First-principles data

Zinc replacing hafnium in hafnon (hafnium silicate) (in its lowest form at each charge) was studied in hybrid DFT (HSE06) (remark: not checked against measurements), where its change in defect formation energy at -1.5% volumetric strain under hydrostatic deformation, charge state 0 equals 49 meV, its change in defect formation energy at +1.5% volumetric strain under hydrostatic deformation, charge state 0 equals -89 meV, its strain-induced shift in formation energy under -2% in-plane biaxial strain on (001), charge state q = 0 equals -165 meV, its strain-induced shift in formation energy under +2% in-plane biaxial strain on (001), charge state q = 0 equals -112 meV, its ΔE_form (-1% strain, uniaxial stress ∥ [100], q = 0, most stable orientation) equals -61 meV and its ΔE_form (+1% strain, uniaxial stress ∥ [100], q = 0, most stable orientation) equals -44 meV.

Within hybrid DFT (HSE06), gallium replacing aluminum in theta-alumina (C2/m) (in its lowest form at each charge) (remark: not checked against measurements) is found to have a change in defect formation energy at -1.5% volumetric strain under hydrostatic deformation, charge state 0 of 47 meV, a change in defect formation energy at +1.5% volumetric strain under hydrostatic deformation, charge state 0 of -46 meV, a strain-induced shift in formation energy under -2% in-plane biaxial strain on (001), charge state q = 0 of 81 meV, a strain-induced shift in formation energy under +2% in-plane biaxial strain on (001), charge state q = 0 of -86 meV, a ΔE^f (q = 0, σ ∥ [100], ε = -1%) of 11 meV and a ΔE^f (q = 0, σ ∥ [100], ε = +1%) of -11 meV.

Within DFT (PBEsol), Hf on Cu's site in Cu (Fm-3m) (remark: this method missed its lab check) is found to have a formation energy change ΔE_form for a -1.5% hydrostatic change in cell volume of 167 meV, a formation energy change ΔE_form for a +1.5% hydrostatic change in cell volume of -159 meV, a strain-induced change in formation energy, (111) biaxial strain of -2% of 280 meV, a strain-induced change in formation energy, (111) biaxial strain of +2% of -274 meV, a ΔEf at -1% strain under uniaxial stress along [100] of 16 meV and a ΔEf at +1% strain under uniaxial stress along [100] of -22 meV.

Within hybrid DFT (HSE06), a vacancy–lithium defect pair (V_O–Li_Ga) in monoclinic gallium oxide (in its lowest form at each charge) (remark: not checked against measurements) is found to have a change in defect formation energy at -1.5% volumetric strain under hydrostatic deformation, charge state 0 of 19 meV, a change in defect formation energy at +1.5% volumetric strain under hydrostatic deformation, charge state 0 of -32 meV, a strain-induced shift in formation energy under -2% in-plane biaxial strain on (001), charge state q = 0 of -10 meV, a strain-induced shift in formation energy under +2% in-plane biaxial strain on (001), charge state q = 0 of -74 meV, a ΔE^f (q = 0, σ ∥ [100], ε = -1%) of -39 meV and a ΔE^f (q = 0, σ ∥ [100], ε = +1%) of 34 meV.

A phosphorus-on-gallium antisite in zinc-blende gallium phosphide (F4̄3m) (in its lowest form at each charge) was studied in hybrid DFT (HSE06) (remark: not checked against measurements), where its change in defect formation energy at -1.5% volumetric strain under hydrostatic deformation, charge state 0 equals -16 meV, its change in defect formation energy at +1.5% volumetric strain under hydrostatic deformation, charge state 0 equals 10 meV, its ΔEf at -2% biaxial strain in the (001) plane, lowest-energy defect orientation, q = 0 equals -36 meV, its ΔEf at +2% biaxial strain in the (001) plane, lowest-energy defect orientation, q = 0 equals 5 meV, its ΔE_form (-1% strain, uniaxial stress ∥ [110], q = 0, most stable orientation) equals -38 meV and its ΔE_form (+1% strain, uniaxial stress ∥ [110], q = 0, most stable orientation) equals -30 meV.

Within RPBE, substitutional indium in bcc iron (Im3̄m) (remark: this method missed its lab check) is found to have a formation energy change ΔE_form for a -1.5% hydrostatic change in cell volume of 200 meV, a formation energy change ΔE_form for a +1.5% hydrostatic change in cell volume of -198 meV, a strain-induced change in formation energy, (110) biaxial strain of -2% of 322 meV, a strain-induced change in formation energy, (110) biaxial strain of +2% of -278 meV, a ΔEf at -1% strain under uniaxial stress along [100] of 39 meV and a ΔEf at +1% strain under uniaxial stress along [100] of -40 meV.

A vacancy–vacancy defect pair (V_Zn–V_Zn) in IGZO (InGaZnO₄) (P2/m) (with its cations ordered, in its lowest form at each charge) was studied in hybrid DFT (HSE06) (remark: the pair may not be bound; the supercell may bias an open shell's anisotropy; not checked against measurements), where its variation in defect formation energy with Fermi level at the top of the valence band, charge state -3, isotropic volume change of -1.5% equals -46 meV, its variation in defect formation energy with Fermi level at the top of the valence band, charge state -3, isotropic volume change of +1.5% equals -4 meV, its change in defect formation energy at -2% biaxial strain in the (001) plane for charge state -3, with the Fermi level at the VBM equals 348 meV, its change in defect formation energy at +2% biaxial strain in the (001) plane for charge state -3, with the Fermi level at the VBM equals -485 meV, its ΔEf (q = -3, EF = E_VBM) at -1% strain under uniaxial stress along [100] equals 50 meV and its ΔEf (q = -3, EF = E_VBM) at +1% strain under uniaxial stress along [100] equals -58 meV.

Within hybrid DFT (HSE06), F on O's site in alpha-quartz SiO2 (P3221) (in its lowest form at each charge) (remark: not checked against measurements) is found to have a variation in defect formation energy with Fermi level at the top of the valence band, charge state -1, isotropic volume change of -1.5% of -3 meV, a variation in defect formation energy with Fermi level at the top of the valence band, charge state -1, isotropic volume change of +1.5% of 5 meV, a change in defect formation energy at -2% biaxial strain in the (001) plane for charge state -1, with the Fermi level at the VBM of 20 meV, a change in defect formation energy at +2% biaxial strain in the (001) plane for charge state -1, with the Fermi level at the VBM of -2 meV, a ΔE_form (-1% strain, uniaxial stress ∥ [100], q = -1, EF at VBM, most stable orientation) of -6 meV and a ΔE_form (+1% strain, uniaxial stress ∥ [100], q = -1, EF at VBM, most stable orientation) of -26 meV.

Within hybrid DFT (HSE06), a vacancy of N next to interstitial H in BN (F-43m) (in its lowest form at each charge) (remark: not checked against measurements) is found to have a variation in defect formation energy with Fermi level at the top of the valence band, charge state +1, isotropic volume change of -1.5% of 80 meV, a variation in defect formation energy with Fermi level at the top of the valence band, charge state +1, isotropic volume change of +1.5% of -87 meV, a formation energy relative to the unstrained crystal at +2% biaxial strain in the (001) plane, most stable orientation, defect charge +1, Fermi energy at the valence band edge of -70 meV, a ΔE_form (-1% strain, uniaxial stress ∥ [110], q = +1, EF at VBM, most stable orientation) of 46 meV and a ΔE_form (+1% strain, uniaxial stress ∥ [110], q = +1, EF at VBM, most stable orientation) of -44 meV.

Within hybrid DFT (HSE06), bismuth replacing hafnium in baddeleyite-type hafnium oxide (in its lowest form at each charge) (remark: not checked against measurements) is found to have a variation in defect formation energy with Fermi level at the top of the valence band, charge state -1, isotropic volume change of -1.5% of 237 meV, a variation in defect formation energy with Fermi level at the top of the valence band, charge state -1, isotropic volume change of +1.5% of -233 meV, a change in defect formation energy at -2% biaxial strain in the (001) plane for charge state -1, with the Fermi level at the VBM of 469 meV, a change in defect formation energy at +2% biaxial strain in the (001) plane for charge state -1, with the Fermi level at the VBM of -441 meV, a ΔEf (q = -1, EF = E_VBM) at -1% strain under uniaxial stress along [100] of 103 meV and a ΔEf (q = -1, EF = E_VBM) at +1% strain under uniaxial stress along [100] of -108 meV.

A nickel interstitial defect in α-gallium nitride (in its lowest form at each charge) was studied in hybrid DFT (HSE06) (remark: not checked against measurements), where its variation in defect formation energy with Fermi level at the top of the valence band, charge state +1, isotropic volume change of -1.5% equals 209 meV, its variation in defect formation energy with Fermi level at the top of the valence band, charge state +1, isotropic volume change of +1.5% equals -204 meV, its change in defect formation energy at -2% biaxial strain in the (001) plane for charge state +1, with the Fermi level at the VBM equals 493 meV, its change in defect formation energy at +2% biaxial strain in the (001) plane for charge state +1, with the Fermi level at the VBM equals -322 meV, its ΔE_form (-1% strain, uniaxial stress ∥ [100], q = +1, EF at VBM, most stable orientation) equals 99 meV and its ΔE_form (+1% strain, uniaxial stress ∥ [100], q = +1, EF at VBM, most stable orientation) equals -73 meV.

A hydrogen–sodium defect pair (Hᵢ–Na_Zn) in B4 zinc oxide (in its lowest form at each charge) was studied in hybrid DFT (HSE06) (remark: not checked against measurements), where its change in defect formation energy at -1.5% volumetric strain under hydrostatic deformation, charge state 0 equals 127 meV, its change in defect formation energy at +1.5% volumetric strain under hydrostatic deformation, charge state 0 equals -129 meV, its strain-induced shift in formation energy under -2% in-plane biaxial strain on (001), charge state q = 0 equals 157 meV, its strain-induced shift in formation energy under +2% in-plane biaxial strain on (001), charge state q = 0 equals -198 meV, its ΔE_form (-1% strain, uniaxial stress ∥ [100], q = 0, most stable orientation) equals 19 meV and its ΔE_form (+1% strain, uniaxial stress ∥ [100], q = 0, most stable orientation) equals -35 meV.

Oxygen replacing arsenic in ZB gallium arsenide (in its lowest form at each charge) was studied in hybrid DFT (HSE06), where its variation in defect formation energy with Fermi level at the top of the valence band, charge state +1, isotropic volume change of -1.5% equals -94 meV, its variation in defect formation energy with Fermi level at the top of the valence band, charge state +1, isotropic volume change of +1.5% equals 87 meV, its formation energy relative to the unstrained crystal at -2% biaxial strain in the (001) plane, most stable orientation, defect charge +1, Fermi energy at the valence band edge equals -85 meV, its formation energy relative to the unstrained crystal at +2% biaxial strain in the (001) plane, most stable orientation, defect charge +1, Fermi energy at the valence band edge equals 253 meV, its ΔE_form (-1% strain, uniaxial stress ∥ [110], q = +1, EF at VBM, most stable orientation) equals -15 meV and its ΔE_form (+1% strain, uniaxial stress ∥ [110], q = +1, EF at VBM, most stable orientation) equals 25 meV.

Within hybrid DFT (HSE06), a hydrogen–vacancy defect pair (Hᵢ–V_N) in wurtzite aluminum nitride (in its lowest form at each charge) (remark: not checked against measurements) is found to have a variation in defect formation energy with Fermi level at the top of the valence band, charge state -1, isotropic volume change of -1.5% of 49 meV, a variation in defect formation energy with Fermi level at the top of the valence band, charge state -1, isotropic volume change of +1.5% of -57 meV, a change in defect formation energy at -2% biaxial strain in the (001) plane for charge state -1, with the Fermi level at the VBM of 65 meV, a change in defect formation energy at +2% biaxial strain in the (001) plane for charge state -1, with the Fermi level at the VBM of -248 meV, a ΔE_form (-1% strain, uniaxial stress ∥ [100], q = -1, EF at VBM, most stable orientation) of 4 meV and a ΔE_form (+1% strain, uniaxial stress ∥ [100], q = -1, EF at VBM, most stable orientation) of -60 meV.

Within DFT (PBEsol), Al on Ta's site in Ta (Im-3m) (remark: this method missed its lab check) is found to have a formation energy change ΔE_form for a -1.5% hydrostatic change in cell volume of -37 meV, a formation energy change ΔE_form for a +1.5% hydrostatic change in cell volume of 32 meV, a strain-induced change in formation energy, (110) biaxial strain of -2% of -81 meV, a strain-induced change in formation energy, (110) biaxial strain of +2% of 15 meV, a ΔEf at -1% strain under uniaxial stress along [100] of -11 meV and a ΔEf at +1% strain under uniaxial stress along [100] of 2 meV.

Within DFT (PBEsol), substitutional tungsten in fcc gold (remark: this method missed its lab check) is found to have a formation energy change ΔE_form for a -1.5% hydrostatic change in cell volume of -18 meV, a formation energy change ΔE_form for a +1.5% hydrostatic change in cell volume of 18 meV, a strain-induced change in formation energy, (111) biaxial strain of -2% of -84 meV, a strain-induced change in formation energy, (111) biaxial strain of +2% of -38 meV, a ΔEf at -1% strain under uniaxial stress along [100] of -5 meV and a ΔEf at +1% strain under uniaxial stress along [100] of -5 meV.

An oxygen–fluorine defect pair (O_N–F_O) in disilicon dinitride oxide (Si₂N₂O) (Cmc2₁) (in its lowest form at each charge) was studied in hybrid DFT (HSE06) (remark: the pair may not be bound; not checked against measurements), where its variation in defect formation energy with Fermi level at the top of the valence band, charge state +2, isotropic volume change of -1.5% equals -75 meV, its variation in defect formation energy with Fermi level at the top of the valence band, charge state +2, isotropic volume change of +1.5% equals 53 meV, its change in defect formation energy at -2% biaxial strain in the (001) plane for charge state +2, with the Fermi level at the VBM equals -267 meV, its change in defect formation energy at +2% biaxial strain in the (001) plane for charge state +2, with the Fermi level at the VBM equals 77 meV, its ΔEf (q = +2, EF = E_VBM) at -1% strain under uniaxial stress along [100] equals -75 meV and its ΔEf (q = +2, EF = E_VBM) at +1% strain under uniaxial stress along [100] equals 71 meV.

A hydrogen–fluorine defect pair (Hᵢ–Fᵢ) in c-indium oxide (in its lowest form at each charge) was studied in hybrid DFT (HSE06) (remark: the supercell may bias an open shell's anisotropy; not checked against measurements), where its variation in defect formation energy with Fermi level at the top of the valence band, charge state +1, isotropic volume change of -1.5% equals 175 meV, its variation in defect formation energy with Fermi level at the top of the valence band, charge state +1, isotropic volume change of +1.5% equals -172 meV, its formation energy relative to the unstrained crystal at -2% biaxial strain in the (001) plane, most stable orientation, defect charge +1, Fermi energy at the valence band edge equals 171 meV, its formation energy relative to the unstrained crystal at +2% biaxial strain in the (001) plane, most stable orientation, defect charge +1, Fermi energy at the valence band edge equals -348 meV, its ΔE_form (-1% strain, uniaxial stress ∥ [110], q = +1, EF at VBM, most stable orientation) equals -3 meV and its ΔE_form (+1% strain, uniaxial stress ∥ [110], q = +1, EF at VBM, most stable orientation) equals -70 meV.

Within DFT (PBEsol), substitutional manganese in body-centered cubic molybdenum (remark: a doubtful electronic state; this method missed its lab check) is found to have a formation energy change ΔE_form for a -1.5% hydrostatic change in cell volume of -93 meV, a formation energy change ΔE_form for a +1.5% hydrostatic change in cell volume of 83 meV, a strain-induced change in formation energy, (110) biaxial strain of +2% of 105 meV, a ΔEf at -1% strain under uniaxial stress along [100] of -32 meV and a ΔEf at +1% strain under uniaxial stress along [100] of 25 meV.

A fluorine–sulfur defect pair (Fᵢ–S_Si) in silicon-I (in its lowest form at each charge) was studied in hybrid DFT (HSE06), where its change in defect formation energy at -1.5% volumetric strain under hydrostatic deformation, charge state 0 equals 86 meV, its change in defect formation energy at +1.5% volumetric strain under hydrostatic deformation, charge state 0 equals -88 meV and its ΔE_form (-1% strain, uniaxial stress ∥ [110], q = 0, most stable orientation) equals -44 meV.

Carbon replacing oxygen in monoclinic zirconia (in its lowest form at each charge) was studied in hybrid DFT (HSE06) (remark: the supercell may bias an open shell's anisotropy; not checked against measurements), where its variation in defect formation energy with Fermi level at the top of the valence band, charge state +3, isotropic volume change of -1.5% equals -24 meV, its variation in defect formation energy with Fermi level at the top of the valence band, charge state +3, isotropic volume change of +1.5% equals -36 meV, its change in defect formation energy at -2% biaxial strain in the (001) plane for charge state +3, with the Fermi level at the VBM equals -83 meV, its change in defect formation energy at +2% biaxial strain in the (001) plane for charge state +3, with the Fermi level at the VBM equals -165 meV, its ΔEf (q = +3, EF = E_VBM) at -1% strain under uniaxial stress along [100] equals -59 meV and its ΔEf (q = +3, EF = E_VBM) at +1% strain under uniaxial stress along [100] equals 45 meV.

Within hybrid DFT (HSE06), a magnesium–arsenic defect pair (Mg_C–As_C) in cubic diamond (carbon) (in its lowest form at each charge) is found to have a variation in defect formation energy with Fermi level at the top of the valence band, charge state -1, isotropic volume change of -1.5% of 876 meV, a variation in defect formation energy with Fermi level at the top of the valence band, charge state -1, isotropic volume change of +1.5% of -860 meV, a formation energy relative to the unstrained crystal at -2% biaxial strain in the (001) plane, most stable orientation, defect charge -1, Fermi energy at the valence band edge of 1910 meV, a formation energy relative to the unstrained crystal at +2% biaxial strain in the (001) plane, most stable orientation, defect charge -1, Fermi energy at the valence band edge of -2274 meV, a ΔE_form (-1% strain, uniaxial stress ∥ [110], q = -1, EF at VBM, most stable orientation) of 347 meV and a ΔE_form (+1% strain, uniaxial stress ∥ [110], q = -1, EF at VBM, most stable orientation) of -675 meV.

Within hybrid DFT (HSE06), Al on Y's site next to interstitial H in cubic Y2O3 (Ia-3) (in its lowest form at each charge) (remark: the pair may not be bound; not checked against measurements) is found to have a variation in defect formation energy with Fermi level at the top of the valence band, charge state -1, isotropic volume change of -1.5% of -168 meV, a variation in defect formation energy with Fermi level at the top of the valence band, charge state -1, isotropic volume change of +1.5% of 158 meV, a formation energy relative to the unstrained crystal at -2% biaxial strain in the (001) plane, most stable orientation, defect charge -1, Fermi energy at the valence band edge of -276 meV, a formation energy relative to the unstrained crystal at +2% biaxial strain in the (001) plane, most stable orientation, defect charge -1, Fermi energy at the valence band edge of 125 meV, a ΔE_form (-1% strain, uniaxial stress ∥ [110], q = -1, EF at VBM, most stable orientation) of -85 meV and a ΔE_form (+1% strain, uniaxial stress ∥ [110], q = -1, EF at VBM, most stable orientation) of 13 meV.

Substitutional cadmium in hcp cobalt was studied in RPBE (remark: this method missed its lab check), where its formation energy change ΔE_form for a -1.5% hydrostatic change in cell volume equals 163 meV, its formation energy change ΔE_form for a +1.5% hydrostatic change in cell volume equals -158 meV, its strain-induced change in formation energy, (001) biaxial strain of -2% equals 312 meV, its strain-induced change in formation energy, (001) biaxial strain of +2% equals -304 meV, its ΔEf at -1% strain under uniaxial stress along [100] equals 42 meV and its ΔEf at +1% strain under uniaxial stress along [100] equals -43 meV.

Rhodium replacing silicon in β-silicon nitride (in its lowest form at each charge) was studied in hybrid DFT (HSE06) (remark: the supercell may bias an open shell's anisotropy; not checked against measurements), where its variation in defect formation energy with Fermi level at the top of the valence band, charge state -1, isotropic volume change of -1.5% equals 202 meV, its variation in defect formation energy with Fermi level at the top of the valence band, charge state -1, isotropic volume change of +1.5% equals -211 meV, its change in defect formation energy at -2% biaxial strain in the (001) plane for charge state -1, with the Fermi level at the VBM equals 252 meV, its change in defect formation energy at +2% biaxial strain in the (001) plane for charge state -1, with the Fermi level at the VBM equals -412 meV, its ΔE_form (-1% strain, uniaxial stress ∥ [100], q = -1, EF at VBM, most stable orientation) equals -26 meV and its ΔE_form (+1% strain, uniaxial stress ∥ [100], q = -1, EF at VBM, most stable orientation) equals -170 meV.

Within hybrid DFT (HSE06), Si on Hf's site in HfZrO4 (Pc) (an ordered alloy, in its lowest form at each charge) (remark: the supercell may bias an open shell's anisotropy; not checked against measurements) is found to have a variation in defect formation energy with Fermi level at the top of the valence band, charge state -1, isotropic volume change of -1.5% of 60 meV, a variation in defect formation energy with Fermi level at the top of the valence band, charge state -1, isotropic volume change of +1.5% of -69 meV, a change in defect formation energy at -2% biaxial strain in the (001) plane for charge state -1, with the Fermi level at the VBM of 55 meV, a change in defect formation energy at +2% biaxial strain in the (001) plane for charge state -1, with the Fermi level at the VBM of -175 meV, a ΔEf (q = -1, EF = E_VBM) at -1% strain under uniaxial stress along [100] of -4 meV and a ΔEf (q = -1, EF = E_VBM) at +1% strain under uniaxial stress along [100] of -4 meV.

Interstitial H in cubic BAs (F-43m) (in its lowest form at each charge) was studied in hybrid DFT (HSE06) (remark: not checked against measurements), where its change in defect formation energy at -1.5% volumetric strain under hydrostatic deformation, charge state 0 equals 119 meV, its change in defect formation energy at +1.5% volumetric strain under hydrostatic deformation, charge state 0 equals -117 meV, its ΔEf at -2% biaxial strain in the (001) plane, lowest-energy defect orientation, q = 0 equals 226 meV, its ΔEf at +2% biaxial strain in the (001) plane, lowest-energy defect orientation, q = 0 equals -251 meV, its ΔE_form (-1% strain, uniaxial stress ∥ [110], q = 0, most stable orientation) equals 10 meV and its ΔE_form (+1% strain, uniaxial stress ∥ [110], q = 0, most stable orientation) equals -111 meV.

A vacancy–vacancy defect pair (V_As–V_Al) in zinc-blende aluminum arsenide (F4̄3m) (in its lowest form at each charge) was studied in hybrid DFT (HSE06) (remark: not checked against measurements), where its variation in defect formation energy with Fermi level at the top of the valence band, charge state +1, isotropic volume change of -1.5% equals 12 meV, its variation in defect formation energy with Fermi level at the top of the valence band, charge state +1, isotropic volume change of +1.5% equals -34 meV, its formation energy relative to the unstrained crystal at +2% biaxial strain in the (001) plane, most stable orientation, defect charge +1, Fermi energy at the valence band edge equals -30 meV, its ΔE_form (-1% strain, uniaxial stress ∥ [110], q = +1, EF at VBM, most stable orientation) equals 38 meV and its ΔE_form (+1% strain, uniaxial stress ∥ [110], q = +1, EF at VBM, most stable orientation) equals -23 meV.

A vacancy–boron defect pair (V_Si–B_Si) in zinc-blende Si₀.₅Ge₀.₅ (an ordered alloy, in its lowest form at each charge) was studied in hybrid DFT (HSE06) (remark: the spin is unsure; not checked against measurements), where its variation in defect formation energy with Fermi level at the top of the valence band, charge state -1, isotropic volume change of -1.5% equals -215 meV, its variation in defect formation energy with Fermi level at the top of the valence band, charge state -1, isotropic volume change of +1.5% equals 189 meV, its formation energy relative to the unstrained crystal at -2% biaxial strain in the (001) plane, most stable orientation, defect charge -1, Fermi energy at the valence band edge equals -565 meV, its formation energy relative to the unstrained crystal at +2% biaxial strain in the (001) plane, most stable orientation, defect charge -1, Fermi energy at the valence band edge equals 58 meV, its ΔE_form (-1% strain, uniaxial stress ∥ [110], q = -1, EF at VBM, most stable orientation) equals -178 meV and its ΔE_form (+1% strain, uniaxial stress ∥ [110], q = -1, EF at VBM, most stable orientation) equals 19 meV.

Interstitial H next to interstitial H in zinc-blende GaSb (F-43m) (in its lowest form at each charge) was studied in hybrid DFT (HSE06) (remark: not checked against measurements), where its change in defect formation energy at -1.5% volumetric strain under hydrostatic deformation, charge state 0 equals 34 meV, its change in defect formation energy at +1.5% volumetric strain under hydrostatic deformation, charge state 0 equals -33 meV, its ΔEf at -2% biaxial strain in the (001) plane, lowest-energy defect orientation, q = 0 equals 54 meV, its ΔEf at +2% biaxial strain in the (001) plane, lowest-energy defect orientation, q = 0 equals -49 meV, its ΔE_form (-1% strain, uniaxial stress ∥ [110], q = 0, most stable orientation) equals 13 meV and its ΔE_form (+1% strain, uniaxial stress ∥ [110], q = 0, most stable orientation) equals -12 meV.

Within DFT (PBEsol), Nb on Al's site in Al (Fm-3m) (remark: this method missed its lab check) is found to have a formation energy change ΔE_form for a -1.5% hydrostatic change in cell volume of 4 meV, a formation energy change ΔE_form for a +1.5% hydrostatic change in cell volume of 0 meV, a strain-induced change in formation energy, (111) biaxial strain of -2% of 10 meV, a strain-induced change in formation energy, (111) biaxial strain of +2% of 18 meV, a ΔEf at -1% strain under uniaxial stress along [100] of -3 meV and a ΔEf at +1% strain under uniaxial stress along [100] of -3 meV.

Within DFT (PBEsol), tungsten replacing titanium in rock-salt titanium carbide (Fm3̄m) (remark: not checked against measurements) is found to have a formation energy change ΔE_form for a -1.5% hydrostatic change in cell volume of 4 meV, a formation energy change ΔE_form for a +1.5% hydrostatic change in cell volume of 0 meV, a strain-induced change in formation energy, (001) biaxial strain of -2% of 26 meV, a strain-induced change in formation energy, (001) biaxial strain of +2% of 14 meV, a ΔEf at -1% strain under uniaxial stress along [100] of 4 meV and a ΔEf at +1% strain under uniaxial stress along [100] of 1 meV.